Task: estimate the harmonic transition-state theory on optB88-vdW//rev-vdW-DF2 result for the reaction hfac* + O* → CF3C(O)CC(CF3)O* + OH* on Rh(111) (hfac: hexafluoroacetylacetonate) (remark: the same calculation in rev-vdW-DF2 missed its lab check on barriers).
Answer: log10 of the site-normalized forward rate constant in s⁻¹ at unit coverages, 200 °C -0.2, log10 of the site-normalized forward rate constant in s⁻¹ at unit coverages, 300 °C 2.2, log10 of the site-normalized forward rate constant in s⁻¹ at unit coverages, 400 °C 4.0 and log10 kb (s⁻¹ per site, unit coverages) at 300 °C 5.3

Q: What does optB88-vdW//rev-vdW-DF2 give for H2O adsorbed on the Al/Sc termination of Al3Sc(111) (remark: the same calculation in rev-vdW-DF2 missed its lab check on binding energies)?
A: The ΔG_ads (harmonic approximation, 200 °C, 10 Pa) is 0.27 eV, the ΔG_ads (harmonic approximation, 300 °C, 10 Pa) is 0.47 eV and the ΔG_ads (harmonic approximation, 400 °C, 10 Pa) is 0.67 eV.